{"compound": "Al6As5P", "space_group": "P31m", "method": "PBE", "remark": "doubtful", "mean electron effective mass [electron masses]": 0.20}
{"compound": "Hg4ZnTe5", "space_group": "Cm", "system": "neutral Hg vacancy (site 4 of 4), 30-atom cell, from the pure elements", "method": "PET-OMAD-S (machine-learned potential)", "formation energy [eV]": 1.40}
{"compound": "Ni2Fe3", "space_group": "R-3m", "system": "(0001) facet, film 4.1 angstroms in thickness", "method": "PBEsol", "remark": "doubtful: it includes the strain energy of another functional's geometry", "surface energy [J/m²]": 2.50}
{"compound": "Cd3Se2Te", "space_group": "P3m1", "system": "(11-20) facet, film 8.8 angstroms in thickness", "method": "TPSS", "ionization potential [eV]": 5.55}